DFT results

| Formula | Symmetry | Case | Theory | Remark | Result |
|---|---|---|---|---|---|
| Mo7Ag | C2/m | lithium at the silver position (LiAg), substituted fraction x = 1/4 | HISS | - | DOS near EF (about ±0.4 eV) 0.447 states/eV per atom |
| BaSnNb2O8(100) | C2/m | film thickness 13.5 Å | HSE03 | doubtful: it includes the strain energy of another functional's geometry | E_surf 1.68 J/m2 |
| Na2Li2PtO4 | Cm | - | r²SCAN+rVV10 | doubtful: the cell and its end members may not have kept one structure | energy of mixing ΔE_mix (reference states: Li4PtO4 and Na4PtO4, both in space group I4/m) 49.14 meV atom⁻¹ |
| LiZrPtGa(110) | F-43m | film thickness 8.9 Å | r²SCAN+rVV10 | - | E_surf 1.90 J/m2 |
| HfPd5In4 | P4/mmm | - | HSE12s | - | DOS near EF (about ±0.2 eV) 0.274 states/eV per atom |
| ordered Ba1.5Ca0.5GeO4 | P-3m1 | chlorine at the oxygen position (ClO) (2-fold site), substituted fraction x = 1/16 | DFT (r2SCAN) | - | net magnetic moment of the simulation cell (spin only) 1.001 Bohr magnetons; maximum local spin moment 0.300 Bohr magnetons |
| CdHg4SeTe4 | Imm2 | (010) surface, 4.6 Å film | HISS | - | calculated bandgap energy 1.96 eV |
| Hf4TaN4 | I4/m | - | DFT-PBEsol | - | cell volume per atom 12.3 Å³ per atom |
| Ti2FePt2CuAl2 | P-4m2 | nickel at the copper position (NiCu), substituted fraction x = 1/4 | r²SCAN+rVV10 | - | DOS near EF (about ±0.4 eV) 0.492 states/eV per atom; spin polarisation in the vicinity of the Fermi level 14.02 %; net magnetic moment of the simulation cell (spin only) 6.523 Bohr magnetons; maximum local spin moment 2.098 Bohr magnetons |
| Cu2CdGeSSe3 | Cm | - | DFT-PBEsol | - | cell volume per atom 21.8 Å³ per atom |
| Ni2Cu(001) | I41/amd | film thickness 20.9 Å | hybrid DFT (HSE06) | - | calculated bandgap energy 0.00 eV |
| BaMgSnAs2 | Cmc21 | - | PET-OMat-S (machine-learned potential) | without LO-TO splitting | ω_max(Γ) 254 cm-1 |
| Zr2PdGe2(100) | P4/mbm | film thickness 13.2 Å | DFT (LDA) | - | E_vac − EF 3.38 eV |
| Ni2As | Fm-3m | - | r²SCAN+rVV10 | - | cell volume per atom 13.1 Å³ per atom |
| ordered LaAs0.5Sb0.5 | - | (110)-oriented slab, slab thickness ca. 9 Å, Miller indices {100} referred to the underlying cubic lattice | DFT-PBEsol | - | DOS near EF (about ±0.2 eV) 0.076 states/eV per atom |
| Sc4SnBiN2 | P-6m2 | - | PET-OMat-S (machine-learned potential) | - | min. optical phonon freq. at Γ (imag. as negative) 49.32 cm-1 |